DFT results

[rev-vdW-DF2] elementary step *Ti(NH3)Br → *Ti(HBr)(NH2) on the N/Ti-terminated (100) surface of TiN (remark: this method missed its lab check; a lower path, on which other bonds change too, may exist): ETS − EIS, with the adsorbed reactant as initial state = 2.39 eV
[LAK on r²SCAN geometries] amorphous phase of In-Ga-Zn-O with 5:1:6 cation stoichiometry, Zn atom (bonded to 5 O; to 4 O without the defect; 3.64 Å from the defect) at an O vacancy (charge +2; the missing O was bonded to 1 In and 3 Zn; nearest metals Zn at 2.0 Å, In at 2.3 Å, Zn at 2.4 Å, Zn at 2.5 Å and In at 3.6 Å) (remark: such values missed their lab check; a learned potential made the glass): ⁶⁷Zn NQCC (C_Q) = 15.0 MHz